DFT-PBEsol run on alpha-cristobalite SiO2 (101) surface carrying 4.9 × 10¹⁴ single silanols/cm², band of the Si-O stretch of OH bonded to Si (mixed with the motion of the slab's own bonds; 2 modes per cell) at the reacting site before the step O-HfI3* + H → O-HfI2* + HI (earlier: HfI4 binds at O-H and loses I as HI), cell covering 1.6 square nanometres finished: avg. bond length (stretching bonds) = 1.636 Å
rev-vdW-DF2//r²SCAN+rVV10 run on Si(110), H-capped at every top Si atom, with I in place of 7.2 H per nm², simulation cell with a 1.25 nm² cross-section parallel to the surface (remark: a rebuilt layer, which a real surface needn't reach; r2SCAN+rVV10 missed its lab check on level shifts) finished: vacuum-level shift ΔE_vac from the unmodified surface, with the slab-interior potential as reference = 0.47 eV
PBEsol ΔSCF on r²SCAN+rVV10 geometries run on hydroxylated (-111) face of monoclinic-phase HfO2 bearing 2.3 terminal and 2.3 bridging OH groups per square nanometer, Sb atom (in C4H12N2Sb; bonded to 2 N, and to O of the surface) of the adsorbed product of the step O-H* + Sb(NMe2)3 → O-Sb(NMe2)2* + HNMe2, adsorption density 0.76 nm⁻² (remark: its lab check passed, but had no case like this; its calibration, in a metal, may not carry over; the product may have lower forms; less sure, as electrons probably drifted into a level that the hole pulls down) finished: EB(Sb 3d5/2) (adsorbate-free surface E_vac = 0, calibrated to one experimental line) = 535.19 eV
PBEsol on HSE06 geometries run on monoclinic O2Zr, Sr_Zr center, charge -1, spin 1/2, about C1 symmetry, nucleus: Zr with 7 O at 1.98 to 2.34 Å, 2.11 Å from the atom with the most spin (remark: this charge is never the stable one; the isotropic part is numerically unsure by about 3 MHz; the isotropic part lacks core polarization) finished: ⁹¹Zr isotropic hyperfine coupling constant = 9.68 MHz
PBEsol on r²SCAN geometries run on CTa2 in P-3m1, no. 164, Y diffusion via vacancies, Ta sublattice, paired with V_Ta, rich limits at the elemental references or the onset of spontaneous vacancy formation, other compounds not considered (remark: the same calculation in r2SCAN missed its lab check; diffusion in real samples may be far faster) finished: diffusion activation energy at the equilibrium vacancy concentration under Ta-rich conditions = 8.66 eV, diffusion activation energy at the equilibrium vacancy concentration under C-rich conditions = 7.66 eV
DD-PBE0 on HSE06 geometries run on ordered Hf0.5Zr0.5O2 in Pc, no. 7, Mg_Hf–N_O complex, polar orthorhombic phase, Hf and Zr in alternate (001) planes, charge +2, spin 1/2, on the O site with 2 Hf and 1 Zr at a mean 2.11 Å, about C1 symmetry, nucleus: Mg with 6 O at 1.93 to 2.33 Å and 1 N at 2.30 Å, part of the defect, 2.3 Å from the atom with the most spin (remark: the isotropic part lacks core polarization) finished: ²⁵Mg Fermi contact term a_iso = 1.49 MHz, anisotropic ²⁵Mg hyperfine coupling constant b (A∥ = a + 2b) = 0.18 MHz
DFT-r2SCAN run on 4H-SiC in P63mc, S on C's site next to vanadium (V, which isn't a vacancy) on Si's site, 4H polytype, charge +3, on the C site with 4 Si at 1.89 Å and the Si site with 4 C at 1.88 to 1.89 Å (remark: such values missed their lab check) finished: initial-state chemical shift of the C 1s binding energy with respect to the defect-free host, averaged over 3 atoms located 2.2 Å from the center of the defect = 1.58 eV, initial-state chemical shift of the Si 2p binding energy with respect to the defect-free host, averaged over 3 atoms located 2.9 Å from the center of the defect = 1.55 eV, average initial-state C 1s core-level shift (CLS, binding-energy scale) from pristine bulk for 4 atoms in the shell 3.4 Å from the defect center, lower in value of the shell's 2 environments = 1.15 eV, C 1s BE(defective) − BE(pristine), initial state only, single atom, higher-valued of 2 kinds of site at 3.4 Å from the defect centre = 2.39 eV, initial-state chemical shift of the Si 2p binding energy with respect to the defect-free host, averaged over 3 atoms located 3.5 Å from the center of the defect = 1.38 eV
r²SCAN+rVV10 run on a free-standing (0001) film of 6 cation layers cut from wurtzite (P63mc) ZnO, 2×2 cell, with 3 × (F⁻ added on the positive face and H⁺ added on the negative face) per 36 Å² cell (remark: not checked against measurements; unsure, as the film's gap is nearly or fully closed in r2SCAN+rVV10; includes the effect of the field from its faces' net charge) finished: surface excess energy per unit area relative to the parent crystal and gaseous HF at 0 K, averaged over both sides = 0.697 J/m^2, E − E(bulk P63mc wurtzite + free HF) at 0 K = 131.1 meV per cation